Calculations on YCoGa5 in P4/mmm with r²SCAN yield a density of states N(E) averaged over approximately EF ± 0.2 eV of 0.249 states/eV per atom. With PBEsol, we obtain for Ti4Mo3 in Cm (at 10 GPa) a density of states N(E) averaged over approximately EF ± 0.2 eV of 1.137 states/eV per atom.